{"compound": "Mg2Ba2SiGe", "space_group": "#26", "method": "HSE", "E_form [eV atom⁻¹]": -0.48}
{"compound": "Mo5Ta3", "space_group": "#99", "method": "TM", "remark": "doubtful: it includes the strain energy of another functional's geometry", "E_form [eV atom⁻¹]": -0.13}
{"compound": "Sc4GeSe2Te", "space_group": "#10", "method": "GGA-PBEsol", "E_form [eV atom⁻¹]": -1.39}
{"compound": "RuCrNbTa", "space_group": "#99", "method": "DFT-LDA", "remark": "doubtful: it includes the strain energy of another functional's geometry", "E_form [eV atom⁻¹]": -0.19}
{"compound": "Zn3Cd2CuO6", "space_group": "#146", "method": "r²SCAN", "E_form [eV atom⁻¹]": -1.23}
{"compound": "NiCu3", "space_group": "#25", "method": "HSE", "remark": "doubtful: it includes the strain energy of another functional's geometry", "E_form [eV atom⁻¹]": 0.09}
{"compound": "Ag2Tl2SeTe", "space_group": "#187", "method": "AM05", "E_form [eV atom⁻¹]": -0.15}
{"compound": "MgSr2Ba", "space_group": "#99", "method": "HSE", "remark": "doubtful: it includes the strain energy of another functional's geometry", "E_form [eV atom⁻¹]": -0.02}